First-principles data

We ran PBE on ZrTiO₄ (P2/c, No. 13) and found that its heat of formation is -3.28 eV/atom. Measurements on ZrTiO4 (Pbcn) find a formation enthalpy of -2024.1 kJ/mol (298 K).